Calculated properties

compound & symmetry & method & result \\
\hline
Ti2Pd3AlCl2 & I-4m2 & PBE+D3(BJ) & density of states within about 0.2 eV of the Fermi level 0.605 states/eV per atom \\
TiPdSi$_{2}$ & Pmc2$_{1}$ & GGA-PBEsol & volume 14.5 Å³ per atom \\